{"formula": "bare (100)-oriented TiN surface", "case": "ordered monolayer of the phosphonic acid C10H6F17O3P (R-PO(OH)2 → RPO3H* + ½ H2, R = 1H,1H,2H,2H-perfluorodecyl), 3.74 × 10¹⁴ molecules/cm², 2 per cell", "xc": "rev-vdW-DF2", "remark": "not checked against measurements", "monolayer formation energy per molecule from the uncoated substrate and the vapor (negative values favorable) [eV]": -3.57, "SAM formation energy per area vs the unfunctionalized surface and gas-phase precursor (favorable when negative) [eV/nm²]": -13.3, "work function of the bare surface [eV]": 3.18}
{"formula": "clean Mo(110)", "case": "ordered monolayer of the carboxylic acid C19H38O2 (R-COOH → RCOO* + ½ H2, R = octadecyl), 4.77 × 10¹⁴ molecules/cm², 1 per cell", "xc": "r²SCAN+rVV10 on rev-vdW-DF2 geometries", "remark": "not checked against measurements; a carboxylate has bent over, and binds through its carbon too", "monolayer formation energy per molecule from the uncoated substrate and the vapor (negative values favorable) [eV]": -3.83}
{"formula": "alpha-phase Al2O3 with a clean exposed (0001) plane", "case": "ordered monolayer of the phosphonic acid C6H6F9O3P (R-PO(OH)2 → RPO3H* + H*, R = 1H,1H,2H,2H-perfluorohexyl, H* on a surface anion), 3.41 × 10¹⁴ molecules/cm², 2 per cell", "xc": "rev-vdW-DF2", "remark": "not checked against measurements; protons moved, so the layer isn't quite the equation's product; includes a rearrangement of the surface", "monolayer formation energy per molecule from the uncoated substrate and the vapor (negative values favorable) [eV]": -3.99, "SAM formation energy per area vs the unfunctionalized surface and gas-phase precursor (favorable when negative) [eV/nm²]": -13.6}
{"formula": "clean W(110)", "case": "ordered monolayer of the sulfonic acid C4H10O3S (R-SO3H → RSO3* + ½ H2, R = butyl), 4.04 × 10¹⁴ molecules/cm², 2 per cell", "xc": "BEEF-vdW on rev-vdW-DF2 geometries", "remark": "not checked against measurements", "monolayer formation energy per molecule from the uncoated substrate and the vapor (negative values favorable) [eV]": -2.30, "work function of the bare surface [eV]": 5.07}
{"formula": "clean Cu(111)", "case": "ordered monolayer of the carboxylic acid C11H5F17O2 (R-COOH → RCOO* + ½ H2, R = 1H,1H,2H,2H-perfluorodecyl), 2.6 × 10¹⁴ molecules/cm², 1 per cell", "xc": "BEEF-vdW on rev-vdW-DF2 geometries", "remark": "not checked against measurements", "monolayer formation energy per molecule from the uncoated substrate and the vapor (negative values favorable) [eV]": -1.05, "work function of the bare surface [eV]": 4.99}
{"formula": "clean Co(0001)", "case": "ordered monolayer of the amine C12H27N (R-NH2 → RNH2*, R = dodecyl), 5.44 × 10¹⁴ molecules/cm², 2 per cell", "xc": "r²SCAN+rVV10 on rev-vdW-DF2 geometries", "remark": "not checked against measurements", "monolayer formation energy per molecule from the uncoated substrate and the vapor (negative values favorable) [eV]": -1.68, "work function of the bare surface [eV]": 5.12}
{"formula": "pristine m-HfO2(001)", "case": "ordered monolayer of the sulfonic acid C18H38O3S (R-SO3H → RSO3* + H*, R = octadecyl, H* on a surface anion), 2.53 × 10¹⁴ molecules/cm², 2 per cell", "xc": "BEEF-vdW on rev-vdW-DF2 geometries", "remark": "not checked against measurements; includes a rearrangement of the surface", "monolayer formation energy per molecule from the uncoated substrate and the vapor (negative values favorable) [eV]": -3.64}
{"formula": "bare anatase TiO2(101)", "case": "ordered monolayer of the thiol C8H18S (R-SH → RS* + H*, R = octyl, H* on a surface anion), 5.17 molecules per nm², 2 per cell", "xc": "BEEF-vdW on rev-vdW-DF2 geometries", "remark": "not checked against measurements; protons moved, so the layer isn't quite the equation's product", "monolayer formation energy per molecule from the uncoated substrate and the vapor (negative values favorable) [eV]": -0.75}
{"formula": "bare (111)-oriented Cu2O surface", "case": "ordered monolayer of the carboxylic acid C12H22O2 (R-COOH → RCOO* + H*, R = undec-10-enyl, H* on a surface anion), 3.23 × 10¹⁴ molecules/cm², 1 per cell", "xc": "optB88-vdW on rev-vdW-DF2 geometries", "remark": "not checked against measurements; a non-stoichiometric surface may be more stable; protons moved, so the layer isn't quite the equation's product; includes a rearrangement of the surface", "monolayer formation energy per molecule from the uncoated substrate and the vapor (negative values favorable) [eV]": -2.70}
{"formula": "clean Ru(0001)", "case": "ordered monolayer of the thiol C8H18S (R-SH → RS* + ½ H2, R = octyl), 5.29 × 10¹⁴ molecules/cm², 1 per cell", "xc": "BEEF-vdW on rev-vdW-DF2 geometries", "remark": "not checked against measurements", "monolayer formation energy per molecule from the uncoated substrate and the vapor (negative values favorable) [eV]": -2.01, "work function of the bare surface [eV]": 5.23}